Compound, Space group, Functional, Calculated electronic band gap [eV]
Cu2InGaS4, I-4, HSE06, 1.74